DFT results

[PBEsol] intergranular diffusion of Co in fcc Cu along the (321)[-111] symmetric tilt CSL boundary (Σ7) (remark: the same calculation in r2SCAN missed its lab check): activation energy Q for diffusion parallel to [-111], incl. any defect formation = 1.26 eV, activation energy Q for diffusion parallel to [1-45], incl. any defect formation = 1.26 eV, activation energy in the easiest direction minus the bulk value = -1.10 eV, activation energy of the triple product sδD_gb minus that of bulk diffusion (easiest direction) = -1.10 eV
[RPBE+D4] bulk diffusion of Cl in Rh (remark: the same calculation in r2SCAN missed its lab check): total activation energy for diffusion = 3.85 eV
[PBEsol] Nb diffusion along the (10-11)[1-210] symmetric tilt grain boundary in hcp Ru (remark: the same calculation in r2SCAN missed its lab check): activation energy Q for diffusion parallel to [1-210], incl. any defect formation = 4.08 eV, activation energy Q for diffusion parallel to [10-1-2], incl. any defect formation = 4.83 eV, activation energy in the easiest direction minus the bulk value = -1.26 eV, activation energy of the triple product sδD_gb minus that of bulk diffusion (easiest direction) = -1.68 eV